Within r2SCAN+rVV10, the band of the C-H stretch of CH bonded to two C and Hf (5 modes per cell) at the reacting site after the step O-H* + O-Hf(C5H5)(NMe2)2* → (O)2Hf(C5H5)(NMe2)* + HNMe2 (earlier: HfCp(NMe2)3 binds at O-H and loses NMe2 as HNMe2) on a-SiO$_{2}$ surface at a coverage of 4.1 OH/nm² (cell area 1.5 nm²) (remark: such values missed their lab check in r2SCAN+rVV10; one small patch, and a learned potential made the glass; the product may have lower forms) is found to have an intensity-weighted harmonic frequency ΣI_iω_i/ΣI_i of 3222 cm^-1, an anharmonic frequency (Morse estimate) of 3098 cm^-1 and a harmonic wavenumber with deuterium substituted for hydrogen of 2394 cm^-1.
Within r2SCAN+rVV10, the band of the bend of SiH bonded to Si (mixed with the bend of SiH bonded to three Si; one mode per cell) at the reacting site after the step SiH2Cl* → SiH* + HCl(g) (at two bonded surface atoms (Si-SiH2Cl and Si-H)) on otherwise H-covered Si(110) (1.3 nm² cell) (remark: the product may have lower forms) is found to have a wave number (harmonic) of 627 cm^-1 and a harmonic wavenumber with deuterium substituted for hydrogen of 465 cm^-1.